Simulation summary

r²SCAN gives a Cd–vacancy defect pair (Cd(Ga)–V(Ga)) in α-GaN (total spin moment of 2 μB in the +2 charge state and 1 μB in the +1 charge state) (remark: the same atoms are lower as another defect; one charge would lose its carrier to a band) a mass-weighted atomic displacement between the relaxed +2 and +1 charge states of 1.83 amu^½ Å and a maximum ionic displacement between the +2 and +1 charge states of 0.20 Å.

r²SCAN gives Mn at the Mg position in B1 MgO (total spin moment of 3 μB in the +2 charge state and 4 μB in the +1 charge state) a mass-weighted atomic displacement between the relaxed +2 and +1 charge states of 1.57 amu^½ Å and a maximum ionic displacement between the +2 and +1 charge states of 0.23 Å.

HSE predicts that interstitial H near the interface of pseudomorphic Si on Si0.75Ge0.25(001) (2.7 Å from interface 1 inside Si₀.₇₅Ge₀.₂₅, charge-dependent bonding: 2 Si at +1, 1 Si at -1) (remark: one site in one model; this method missed its lab check; includes rebonding) has a ΔQ between the relaxed geometries of charge states +1 and -1 of 5.1 amu^½ Å.

HSE predicts that Co at the Ti position in antiferrodistortive SrTiO₃ (net magnetization 1 μB (q = 0), 2 μB (q = -1), metastable geometry for q = -1) (remark: the spin is unsure; a lower electronic state was found; depends on the cell's size; may include a distortion of the host itself) has a mass-weighted atomic displacement between the relaxed 0 and -1 charge states of 2.24 amu^½ Å and a maximum ionic displacement between the 0 and -1 charge states of 0.22 Å.

HISS gives Zn at the Hf position in ordered Hf₀.₅Zr₀.₅O₂ [Pc] (total spin moment of 0 μB in the 0 charge state and 1 μB in the -1 charge state) (remark: one charge is never the lowest (negative U)) a mass-weighted atomic displacement between the relaxed 0 and -1 charge states of 6.23 amu^½ Å and a maximum ionic displacement between the 0 and -1 charge states of 1.07 Å.

HSE predicts that Cr at the Ti position in rutile (TiO₂) (total spin moment of 0 μB in the +2 charge state and 1 μB in the +1 charge state) (remark: depends on the cell's size) has a mass-weighted atomic displacement between the relaxed +2 and +1 charge states of 3.47 amu^½ Å and a maximum ionic displacement between the +2 and +1 charge states of 0.19 Å.

DD-r2SCAN gives Ag at the Zn position in zinc-blende ZnS [F4̄3m] (total spin moment of 1 μB in the 0 charge state and 0 μB in the -1 charge state) a mass-weighted atomic displacement between the relaxed 0 and -1 charge states of 1.93 amu^½ Å and a maximum ionic displacement between the 0 and -1 charge states of 0.09 Å.

DD-r2SCAN predicts that a B–C defect pair (B(Si)–C(N)) in beta-Si₃N₄ (N site with 3 Si ligands, mean bond length 1.73 Å, net spin moment 1 μB when the charge is +1 and 0 μB when it is 0) has a mass-weighted atomic displacement between the relaxed +1 and 0 charge states of 2.98 amu^½ Å and a maximum ionic displacement between the +1 and 0 charge states of 0.58 Å.

HSE predicts that an O vacancy near the interface of Hf₀.₅Zr₀.₅O₂/SiO₂ on Si(001) (4.6 Å into the amorphous Hf0.5Zr0.5O2 from interface 2, the first interface of SiO2 with Hf0.5Zr0.5O2, at a site bonded to 2 Hf + 1 Zr) (remark: one site in one model; one charge is only metastable; the glass itself may hold the carrier; a nearby site is lower; a lower state of another sort isn't counted; not converged with the cell's size; this method missed its lab check; includes rebonding) has a ΔQ between the relaxed geometries of charge states +1 and 0 of 17.8 amu^½ Å.

HSE gives Pt on Si's site next to Sb on Si's site in diamond cubic Si [Fd-3m] (net spin 0 μB at charge +1 and 1 μB at charge 0) a mass-weighted atomic displacement between the relaxed +1 and 0 charge states of 2.05 amu^½ Å and a maximum ionic displacement between the +1 and 0 charge states of 0.12 Å.

HSE gives near-interfacial oxygen vacancy in the SiO₂/Si(110) system (2-coordinated site (all Si) in amorphous SiO₂, 3.4 Å away from interface 2) (remark: one site in one model; one charge is only metastable; the carrier is trapped on other atoms nearby; its rebonding leaves an atom further out short of a bond; this method missed its lab check; includes rebonding) a ΔQ between the relaxed geometries of charge states +1 and 0 of 14.6 amu^½ Å.

HSE predicts that Cu at the Si position in 3C-SiC [F4̄3m] (total spin moment of 3 μB in the 0 charge state and 2 μB in the -1 charge state) (remark: the spin is unsure) has a mass-weighted atomic displacement between the relaxed 0 and -1 charge states of 0.84 amu^½ Å and a maximum ionic displacement between the 0 and -1 charge states of 0.07 Å.

DD-r2SCAN gives Pt at the Al position in sapphire (Al₂O₃) (total spin moment of 0 μB in the +1 charge state and 1 μB in the 0 charge state) a mass-weighted atomic displacement between the relaxed +1 and 0 charge states of 1.69 amu^½ Å and a maximum ionic displacement between the +1 and 0 charge states of 0.20 Å.

r²SCAN gives Mg on Si's site next to a vacancy of O in alpha-quartz SiO2 [P3221] (net spin 1 μB at charge +1 and 0 μB at charge 0) a mass-weighted atomic displacement between the relaxed +1 and 0 charge states of 1.83 amu^½ Å and a maximum ionic displacement between the +1 and 0 charge states of 0.21 Å.

r²SCAN predicts that a substitutional Na impurity in cubic diamond (C) (total spin moment of 2 μB in the -1 charge state and 1 μB in the -2 charge state) (remark: the spin is unsure) has a mass-weighted atomic displacement between the relaxed -1 and -2 charge states of 0.70 amu^½ Å and a maximum ionic displacement between the -1 and -2 charge states of 0.12 Å.

DD-r2SCAN predicts that Fe at the Zn position in zinc-blende ZnTe (total spin moment of 4 μB in the 0 charge state and 3 μB in the -1 charge state) has a mass-weighted atomic displacement between the relaxed 0 and -1 charge states of 1.91 amu^½ Å and a maximum ionic displacement between the 0 and -1 charge states of 0.05 Å.

r²SCAN gives a Sn–W defect pair (Sn(In)–W(In)) in InGaZnO₄ [P2/m] (ordered cations, on the In site with 6 O neighbours (mean 2.19 Å) and the In site with 6 O neighbours (mean 2.19 Å), spin 1 μB at q = +3 and 2 μB at q = +2, metastable configuration at q = +3) (remark: the pair isn't bound at some charges) a mass-weighted atomic displacement between the relaxed +3 and +2 charge states of 2.03 amu^½ Å and a maximum ionic displacement between the +3 and +2 charge states of 0.13 Å.

HSE gives H interstitial near the Ge(001) interface with SiO₂ (5.6 Å from interface 2 in a-SiO₂, bonded to 1 O for q = +1 and to 1 Si for q = -1) (remark: one site in one model; a metastable level; this method missed its lab check; includes rebonding) a ΔQ between the relaxed geometries of charge states 0 and -1 of 9.4 amu^½ Å.

HISS predicts that Re at the Cd position in zinc-blende CdTe (net magnetization 4 μB (q = +1), 5 μB (q = 0), metastable geometry for q = +1) has a mass-weighted atomic displacement between the relaxed +1 and 0 charge states of 6.71 amu^½ Å and a maximum ionic displacement between the +1 and 0 charge states of 0.19 Å.

DD-r2SCAN gives Ge at the B position in cubic BAs (total spin moment of 0 μB in the +1 charge state and 1 μB in the 0 charge state) a mass-weighted atomic displacement between the relaxed +1 and 0 charge states of 0.39 amu^½ Å and a maximum ionic displacement between the +1 and 0 charge states of 0.02 Å.

DD-r2SCAN gives Co at the Zn position in wurtzite ZnO (total spin moment of 4 μB in the +1 charge state and 3 μB in the 0 charge state) a mass-weighted atomic displacement between the relaxed +1 and 0 charge states of 1.35 amu^½ Å and a maximum ionic displacement between the +1 and 0 charge states of 0.12 Å.

r²SCAN gives Mo on In's site next to a vacancy of In in bixbyite In2O3 [Ia-3] (on the In site with 6 O neighbours at a mean 2.18 Å and the In site with 6 O neighbours at a mean 2.19 Å, net spin 1 μB at charge +1 and 0 μB at charge 0) (remark: one charge is never the lowest (negative U)) a mass-weighted atomic displacement between the relaxed +1 and 0 charge states of 2.48 amu^½ Å and a maximum ionic displacement between the +1 and 0 charge states of 0.16 Å.

r²SCAN predicts that a C–vacancy defect pair (C(Si)–V(Ge)) in zinc-blende Si₀.₅Ge₀.₅ (atomically ordered alloy, net magnetization 0 μB/cell (q = 0), 1 μB/cell (q = -1)) (remark: the same atoms are lower as another defect; the spin is unsure; may be a broken-symmetry spin state) has a mass-weighted atomic displacement between the relaxed 0 and -1 charge states of 5.25 amu^½ Å and a maximum ionic displacement between the 0 and -1 charge states of 0.52 Å.

HISS gives Zn on Zr's site in monoclinic ZrO2 [P21/c] (net spin 1 μB at charge -1 and 0 μB at charge -2) (remark: one charge is never the lowest (negative U)) a mass-weighted atomic displacement between the relaxed -1 and -2 charge states of 3.48 amu^½ Å and a maximum ionic displacement between the -1 and -2 charge states of 0.26 Å.